Within Boltzmann equation in PET-MAD, on a structure that the potential relaxed and DFT didn't, with Zn's mass set to 9, CdZnSi$_{2}$P$_{4}$ (I-4) (temperature: 300, mass of: Zn, mass: 9.0) is found to have an average lattice thermal conductivity at 300 K from the Boltzmann transport equation (machine-learned potential, mass of one element changed) of 16.10 W/m-K, a maximum directional κ$_{lat}$ at T = 300 K from the phonon BTE with an ML potential and an artificial mass for one element of 16.54 W/m-K, a smallest principal value of the MLIP-based BTE lattice thermal conductivity tensor at 300 K with the mass of one element artificially altered of 15.22 W/m-K, a κ$_{L}$,max/κ$_{L}$,min at 300 K with the mass of one element altered (MLIP, BTE) of 1.09, a MLIP-BTE mean phonon thermal conductivity κ$_{ph}$ at 300 K with no isotopic disorder and the atomic mass of one element replaced of 16.55 W/m-K and a mean frequency-normalised phonon broadening at 300 K from Boltzmann transport using an ML force field with one element's atomic mass artificially changed of 0.59 %.

ZnMoO$_{4}$ (C2/m) was studied in r2SCAN meta-GGA, where its mass density equals 4.66 g/cm^3, its decomposition energy (negative if stable) equals 14 meV/atom and its atomization energy per atom equals 5.05 eV/atom. In experiments on ZnMoO4 (P-1), the density is 4.34 g/cm³.

Within r2SCAN meta-GGA, HfZrCN (R3m) is found to have a net spin moment of 0.00 μB/atom.

The (131) surface of Ba3Bi2O (Cmcm) was studied in r2SCAN+rVV10, where its work function Φ equals 2.64 eV.

r-BN (R3m) was studied in r2SCAN, for one domain at 0 K, where its magnitude of d$_{33}$ along [001] equals 3.4 pC/N.

Within r2SCAN meta-GGA, Tm$_{5}$As$_{2}$S$_{4}$ (P2/m) is found to have a formation energy of -2.16 eV/atom.

Hf3N4 (Cmcm) (temperature: 300) was studied in r2SCAN meta-GGA, where its phonon thermal conductivity along the c axis at 300 K from r2SCAN Boltzmann transport calculations equals 7.00 W/m-K.

AgCuMgGeTe$_{4}$ (I-4) (temperature: 900, bands: hse06, carriers: electrons, doping: 19) was studied in AMSET without the carriers' screening of phonons (r2SCAN's bands fitted to HSE06's, with spin-orbit coupling), where its thermoelectric power from AMSET for 10¹⁹ electrons/cm³ at 900 K equals -369 μV/K, its (S²σ)_max (n-type, T = 900 K, AMSET) equals 14.2 μW/(cm K²), its peak n-type thermoelectric power factor S²σ at 900 K along the most favorable axis, from AMSET equals 16.7 μW/(cm K²), its best-to-worst-axis S²σ ratio at 900 K from AMSET, at the electron concentration that maximizes the best-axis S²σ equals 1.8 and its maximum figure of merit zT under electron doping at 900 K using an assumed lattice thermal conductivity equals 0.97.